With r2SCAN+rVV10, we obtain for H2O adsorbed on graphite(0001) (adsorbed as the whole molecule, 0.77 per square nanometre) a shortest nonbonded distance from adsorbate H to surface C of 2.52 Å and a largest change in O-H bond length on adsorption of 0.002 Å.